Compound, Space group, System, Functional, Electron effective mass [electron masses]
orthorhombic SbSBr (antimony sulfide bromide), Pnma, fixed SbSI cell, r2SCAN+D3(BJ), 0.48
monoclinic Mo4 S5 Se3, Cm, "biaxial ε∥ = -1.2%, (100) plane", vdW-DF2, 0.89